Q: What does r²SCAN ΔSCF on r²SCAN+rVV10 geometries give for an N atom (in C10H31N5Ta; bonded to 2 C and Ta; one of 4 alike) of reacted Ta(NMe2)5 (turned into C10H31N5Ta (with H from the slab, on O)) on α-cristobalite SiO2(101) with 4.9 single silanols per nm² (coverage 0.61 per nm²) (remark: not checked against measurements; other products may be lower)?
A: The core-level N 1s binding-energy shift (relative to N bonded to 2 C and Ta in gaseous Ta(NMe2)5, the mean over its unlike such atoms) is 0.35 eV, the initial-state part of the N 1s shift (relative to N bonded to 2 C and Ta in gaseous Ta(NMe2)5, the mean over its unlike such atoms) is 0.97 eV and the final-state (screening) part of the N 1s shift (relative to N bonded to 2 C and Ta in gaseous Ta(NMe2)5, the mean over its unlike such atoms) is -0.62 eV.